Formula; Symmetry; Theory; Remark; Result
GaB2P2Sb; P3m1; BEEF-vdW; -; "hole conductivity effective mass (directional harmonic mean) 0.236 m0; shear modulus (VRH average) 77.93 GPa; E_Hill 184.9 GPa; C11 201.0 GPa; C12 46.57 GPa"
Al6P5As; P-4m2; r2SCAN; -; hole conductivity effective mass (directional harmonic mean) 0.386 m0
HgZnCd2SSe3; Cm; TASK; -; hole conductivity effective mass (directional harmonic mean) 0.318 m0
HgMg3Se4; P-43m; optB86b-vdW; -; "hole conductivity effective mass (directional harmonic mean) 0.360 m0; shear modulus (VRH average) 14.50 GPa; E_Hill 39.46 GPa; C11 57.90 GPa; C12 41.69 GPa"
triclinic Y₃CuO₆; P1̄, #2; BLYP; doubtful; hole conductivity effective mass (directional harmonic mean) 1.441 m0
MgZn3Se3Te; P3m1; WC; -; hole conductivity effective mass (directional harmonic mean) 0.259 m0
monoclinic ordered BiSeI₀.₂₅Cl₀.₇₅; Cm, #8; r2SCAN+D3(BJ); -; "hole conductivity effective mass (directional harmonic mean) 1.240 m0; maximum phonon frequency at Γ (simulation cell) 205.7 cm-1; alloy formation enthalpy from the P63mc parent compounds BiSeI and BiSeCl 4.056 meV/atom"
tetragonal ordered ZnS₀.₂₅Te₀.₇₅; I4̄2m, #121; HSE06; -; "hole conductivity effective mass (directional harmonic mean) 0.276 m0; shear modulus (VRH average) 26.35 GPa; E_Hill 67.79 GPa; C11 76.05 GPa; C12 41.34 GPa; C13 41.58 GPa"
orthorhombic Sb₂ZrO₅; Cmc2₁, #36; PBEsol; doubtful: two programs disagree under PBEsol; hole conductivity effective mass (directional harmonic mean) 1.404 m0
orthorhombic ordered Zn₀.₅Hg₀.₅S; Pmn2₁, #31; PBEsol+D3(BJ); -; "hole conductivity effective mass (directional harmonic mean) 0.503 m0; maximum phonon frequency at Γ (simulation cell) 325.7 cm-1"
hexagonal SnZnS₂; P6₃mc, #186; rVV10; -; "hole conductivity effective mass (directional harmonic mean) 0.585 m0; shear modulus (VRH average) 16.08 GPa; E_Hill 42.58 GPa; C11 75.71 GPa; C12 35.68 GPa"
orthorhombic RbCa₂TaO₅; Immm, #71; HSE06; doubtful; hole conductivity effective mass (directional harmonic mean) 2.056 m0
orthorhombic CaBiO₂Cl; Cmcm, #63; r2SCAN; -; hole conductivity effective mass (directional harmonic mean) 2.337 m0
rhombohedral Ag₃VS₃Se; R3m, #160; r2SCAN+SOC; -; hole conductivity effective mass (directional harmonic mean) 0.703 m0
monoclinic ordered GeS₀.₂Se₀.₄Te₀.₄; Cm, #8; HSE06; doubtful; hole conductivity effective mass (directional harmonic mean) 0.260 m0
Sn2SiGeSe6; P21; mTASK; -; hole conductivity effective mass (directional harmonic mean) 0.678 m0
tetragonal BaCaBiF; P4/nmm, #129; r2SCAN+SOC; -; hole conductivity effective mass (directional harmonic mean) 0.647 m0
trigonal Mg₅HgO₆; P3̄m1, #164; rSCAN; doubtful; hole conductivity effective mass (directional harmonic mean) 1.166 m0
monoclinic AlVO₄ (aluminium orthovanadate); P2/c, #13; TASK; doubtful; hole conductivity effective mass (directional harmonic mean) 1.088 m0
orthorhombic ordered InSBr₀.₅I₀.₅; Pmm2, #25; MVS; doubtful; hole conductivity effective mass (directional harmonic mean) 0.661 m0
rhombohedral Rb₃AuC₄N₄; R3c, #161; r2SCAN+SOC; doubtful; hole conductivity effective mass (directional harmonic mean) 7.531 m0
rhombohedral KIrSe₂; R3m, #160; r2SCAN; -; hole conductivity effective mass (directional harmonic mean) 0.970 m0
KCd2InTe3Se; Cm; PBEsol; -; "hole conductivity effective mass (directional harmonic mean) 0.246 m0; shear modulus (VRH average) 9.26 GPa; E_Hill 24.01 GPa; maximum phonon frequency at Γ (simulation cell) 191.5 cm-1; isotropic Poisson ratio (VRH) 0.296; longitudinal sound velocity vl (polycrystalline) 2.491 km s⁻¹"
tetragonal BaTaNO₂; P4mm, #99; PBEsol; -; "hole conductivity effective mass (directional harmonic mean) 0.488 m0; shear modulus (VRH average) 98.40 GPa; E_Hill 242.4 GPa; C11 366.3 GPa; C12 111.3 GPa; C13 94.61 GPa"
tetragonal LiHg₂TlSe₄; I4̄2m, #121; r2SCAN; -; "hole conductivity effective mass (directional harmonic mean) 0.164 m0; maximum phonon frequency at Γ (simulation cell) 334.1 cm-1"
orthorhombic Cs₂CaTe₂; Ibam, #72; LDA; -; hole conductivity effective mass (directional harmonic mean) 0.905 m0
tetragonal LiBaScP₂; I4̄m2, #119; TASK; -; hole conductivity effective mass (directional harmonic mean) 0.786 m0
trigonal Sn₃As₂S₆; P3̄, #147; r2SCAN; -; "hole conductivity effective mass (directional harmonic mean) 0.234 m0; shear modulus (VRH average) 12.64 GPa; E_Hill 33.63 GPa; C11 47.34 GPa; C12 27.09 GPa; C13 23.91 GPa"
monoclinic ordered NaGaSe₀.₅Te₁.₅; C2, #5; r2SCAN+D3(BJ)+SOC; -; hole conductivity effective mass (directional harmonic mean) 0.410 m0
LaTaN2S; P4mm; r2SCAN; doubtful: two programs disagree under PBEsol; hole conductivity effective mass (directional harmonic mean) 2.744 m0
tetragonal K₂TeO₄ (potassium tellurate(VI)); I4/mmm, #139; PBEsol; -; "hole conductivity effective mass (directional harmonic mean) 2.101 m0; shear modulus (VRH average) 41.67 GPa; E_Hill 104.7 GPa; C11 210.5 GPa; C12 22.12 GPa"
monoclinic CaHfSi₂O₇; C2, #5; TASK; doubtful; hole conductivity effective mass (directional harmonic mean) 2.944 m0